Simulation summary

Task: estimate the r2SCAN meta-GGA result for Ti2Ta3 [C2/m].
Answer: avg. NN distance at the Ti site (8 neighbors) 2.860 Å

Task: estimate the r²SCAN+D3(BJ) result for Ti₂IClBr₄ [Pm].
Answer: avg. NN distance at the Ti site (8 neighbors) 2.677 Å

Task: estimate the r2SCAN meta-GGA result for WTi₅ [C2/m].
Answer: avg. NN distance at the Ti site (8 neighbors) 2.831 Å